formula	symmetry	system	method	surface energy of the most stable (101) termination in the La-rich limit [J m⁻²]
T′-La2PdO4	I4/mmm, no. 139	face: (1 0 1), rich: La	r2SCAN	0.60